First-principles data

According to SCAN+rVV10, GeNiTm (#194) (on the lattice of TmAuGe) has a net magnetic moment μ of 0.58 Bohr magnetons per atom.
At the TPSS level, FeIr4Si2 (#166) shows a net magnetic moment μ of 0.57 Bohr magnetons per atom.
According to DFT-PBEsol, CoMnRhSi (#216) has a net magnetic moment μ of 1.25 Bohr magnetons per atom.
According to AM05, iron digermanide (#123) (spins ferromagnetic) has a net magnetic moment μ of 0.05 Bohr magnetons per atom.
At the WC level, FePb (P6/mmm) (spins up-up-down) shows a net magnetic moment μ of 0.38 Bohr magnetons per atom.
According to HISS, Cl5NiTl2 (#107) has a net magnetic moment μ of 0.12 Bohr magnetons per atom.
At the vdW-DF level, Mn4Fe3Ni (Fmmm) shows a net magnetic moment μ of 1.47 Bohr magnetons per atom.
According to PBEsol+SOC, As2Co5Y2 (#123) (on the lattice of Y2Co5P2) has a net magnetic moment μ of 0.07 Bohr magnetons per atom.
According to DFT-PBEsol, F6FeNi (#148) (at 2 GPa) has a net magnetic moment μ of 0.75 Bohr magnetons per atom.
According to DFT-PBEsol, Fe5Ga2Al (I4/mmm) (spins ferromagnetic) has a net magnetic moment μ of 0.93 Bohr magnetons per atom.
According to MS1, Fe3Ni (P2/m) (+2% uniaxial strain along [100]) has a net magnetic moment μ of 2.18 Bohr magnetons per atom.
According to DFT-PBEsol, FeGaNNi2 (#123) has a net magnetic moment μ of 0.38 Bohr magnetons per atom.
At the DFT-r2SCAN level, cubic iron trifluoride (#221) (spins up-down-up-down) shows a net magnetic moment μ of 0.00 Bohr magnetons per atom.
At the AM05 level, B2CrGaO6 (#148) (spins up-up-down) shows a net magnetic moment μ of 0.10 Bohr magnetons per atom.
At the rMS-RPBEl level, Mn2Ni4PdPt (#25) shows a net magnetic moment μ of 1.33 Bohr magnetons per atom.
According to DFT (LDA), HfFePd6 (P4/mmm) (-1.6% biaxial strain in the (001) plane) has a net magnetic moment μ of 0.54 Bohr magnetons per atom.